Simulation summary

perovskite-type LuRh₃B (100) surface; DFT (r2SCAN); surface energy σ: 2.2 J/m^2
SrRu₂B₂ (111) surface (Fddd); DFT (r2SCAN); surface energy σ: 1.3 J/m^2